When a Cl atom (bonded to P; one of 3 alike) of gaseous phosphoryl chloride (POCl3) (one molecule in free space) is calculated with all-electron r2SCAN ΔSCF on r2SCAN+rVV10 geometries, the chemical shift ΔEb of the chlorine 2p3/2 binding energy relative to chlorine bonded to hydrogen in HCl vapour is -0.16 eV.

When a rhenium atom occupying a tin lattice site in rutile SnO2 (charge +2, spin 1/2, about D2h symmetry, nucleus: O with 3 Sn at 2.04 to 2.07 Å, 5.67 Å from the atom with the most spin, mean of 4 alike) is calculated with PBEsol on HSE06 geometries, the isotropic hyperfine parameter a for ¹⁷O is -2.46 MHz, the ¹⁷O dipolar hyperfine coupling T (A∥ = a_iso + 2T) is -0.32 MHz, the ¹⁷O CQ is 6.54 MHz and the N↑ − N↓ in the atom's Voronoi cell is 0.002 electrons.

When layered hexagonal (held flat) ZnS with Ca on 4.17% of the cation sites (stress-free, one quasi-random Zn46Ca2S48 cell) is calculated with HSE06 on r2SCAN+rVV10 geometries (remark: this method missed its lab check), the theoretical band gap (counting any defect levels) is 2.6 eV.

We ran HSE06 on r2SCAN geometries on P on Ga's site at the Ga core of the 90° Shockley partial in GaAs (F-43m) (Burgers vector 1/6⟨112⟩, line along ⟨110⟩, glide plane (111), core structure: glide set, with the double-period reconstruction, one defect per 16.0 Å of line) (remark: the same calculation in r2SCAN missed its lab check in Si; includes the potential of a charged line, which depends on the cell) and found that its binding energy to the dislocation (positive = attractive) at a Fermi level 0.45 eV above the VBM is 1.81 eV and its binding energy to the dislocation (positive = attractive) at a Fermi level 1.19 eV above the VBM is 1.60 eV.

When SiHCl3 adsorbed on Ni-terminated δ-Ni2Si(100) (axes b < a < c) precovered with 5.7 CO per nm² (1.05 nm² cell) is calculated with rev-vdW-DF2 (remark: the layer rearranges into a higher form than its reference, and a lower one may exist; it may split as it lands), the shortest Si–Ni bond length between adsorbate and surface is 2.26 Å, the shortest H–Ni bond length between adsorbate and surface is 1.50 Å, the longest Cl–Si bond in the adsorbed species is 2.10 Å and the d_Si–H of the adsorbed species is 1.81 Å.

We ran HSE06 on r2SCAN geometries on an O atom (bonded to 4 Zn; 2.81 Å from the defect) at an O vacancy (charge 0; the missing O was bonded to 3 In and 2 Zn; nearest metals Zn at 1.6 Å, In at 1.9 Å, In at 2.4 Å, Zn at 2.4 Å and In at 2.7 Å) in amorphous In-Zn oxide (In:Zn = 1:2) (remark: such values missed their lab check; a learned potential made the glass; includes a lasting rearrangement of the glass) and found that its electric quadrupole coupling constant C_Q of the O-17 nucleus is -3.12 MHz.

We ran transition-state theory on r2SCAN+rVV10 on the Co adatom on pseudomorphic 2 ML Mo/Ru(0001) (remark: not checked against measurements; functionals disagree on its spin; the added element's arrangement is assumed) and found that its jump rate per path along the easiest diffusion direction at 25 °C is 3.7e+08 s⁻¹, its jump rate per path along the easiest diffusion direction at 100 °C is 2.1e+09 s⁻¹, its jump rate per path along the easiest diffusion direction at 250 °C is 1.5e+10 s⁻¹ and its jump rate per path along the easiest diffusion direction at 400 °C is 4.4e+10 s⁻¹.

We ran r2SCAN+rVV10 on the band of the symmetric C-H stretch of CH3 bonded to N (4 modes per cell) at the reacting site after the step Hf-O-H* + SiH(NMe2)3 → Hf-O-SiH(NMe2)2* + HNMe2 (earlier: HfCl4 binds at O-H and loses Cl as HCl, then H2O replaces the grafted group's Cl with OH, releasing HCl (three times)) on α-cristobalite SiO2(101) with 4.9 single silanols per nm² (1.6 nm² cell) (remark: such values missed their lab check in r2SCAN+rVV10; the product may have lower forms) and found that its intensity-weighted average harmonic wavenumber is 2973 1/cm, its anharmonic frequency (Morse estimate) is 2843 1/cm and its harmonic frequency with H replaced by D is 2137 1/cm.